Computed values

With PBEsol, we obtain for the band of the O-H stretch of hydrogen-bonded OH bonded to Si (one mode per cell) at the reacting site after the step O-SiMe3* + InMe3 → O-InMe2* + SiMe4 (earlier: SiMe3(NMe2) binds at O-H and loses NMe2 as HNMe2) on OH-terminated α-cristobalite SiO2(101) with 4.9 single Si-OH groups per nm² (in-plane cell area of 1.6 nm²) (remark: not checked against measurements; another conformer than in r2SCAN+rVV10; the product may have lower forms; rough, from few k-points) an IR band intensity per simulation cell (sum over both field directions parallel to the surface) of 1500 km/mol.